The etch step (*Si)SiF3 + *Ge-F → *Si + *Ge + SiF4(g) (SiF4 leaving, with a neighbour's F; once the site has reacted with 2 F2; Ge in place of one of the site's Si neighbours) on Si(100)-(2×1) slab fully F-capped at the dimers, one F per dimer atom (1.18 nm² cell) was studied in transition-state theory on rev-vdW-DF2//r2SCAN+rVV10 (remark: r2SCAN+rVV10 missed its lab check on barriers), where its log10 of the rate constant of crossing the barrier in s⁻¹ (25 °C) equals 2.2, its log10 of the rate constant of crossing the barrier in s⁻¹ (250 °C) equals 6.9 and its log10 of the rate constant of crossing the barrier in s⁻¹ (600 °C) equals 9.4.